Simulation summary

Q: What does r²SCAN give for Nb3Zr3N4 (R32)?
A: The energy of formation is -1.4 eV/atom.

Q: What does r2SCAN+rVV10 give for V2Cu3Zn (P4/mmm)?
A: The energy of formation is 0.0 eV/atom.